According to r2SCAN, a free-standing (0001) nanofilm (thickness 1.34 nm) of rhenium (space group #194) (6-atomic-layer-thick film) has a separation of atomic planes 1 and 2 from the top after relaxation of 2.080 Å, a separation of atomic planes 2 and 3 from the top after relaxation of 2.331 Å and a separation of atomic planes 3 and 4 from the top after relaxation of 2.142 Å.